DFT results

shorted MIM capacitor with a wurtzite Al0.67Sc0.33N(0001) dielectric and Mo(110) electrodes, 8 cation planes thick, ordered alloy with zigzag chains of the rarer cation, bcc Mo strained to fit the film, abrupt single-domain model, polarized from bottom to top, with one N vacancy in the layer of cation plane 4 from the bottom, one per 83 Å², neutral cell, planes counted from the interface that the polarization points away from
functional: r²SCAN+rVV10
remark: not checked against measurements
defect-induced band shift relative to the Fermi level in cation plane 7: -0.13 eV
defect-induced band shift relative to the Fermi level in cation plane 8: -0.04 eV

short-circuited Pd(110)/Hf0.5Zr0.5O2(001)/Pd(110) capacitor with a polar Pca2_1 film, 8 cation planes thick, ordered alloy, fcc Pd strained to fit the film, abrupt single-domain model, polarization counted from cubic fluorite, polarized from bottom to top, with one O moved from the film's outermost layer into the electrode at the bottom interface, one per 79 Å², neutral cell, planes counted from the interface that the polarization points away from
functional: r²SCAN+rVV10
remark: not checked against measurements; an electrode reconstructed; the defect may be spread over several sites
defect-induced band shift relative to the Fermi level in cation plane 7: -0.07 eV
defect-induced band shift relative to the Fermi level in cation plane 8: -0.02 eV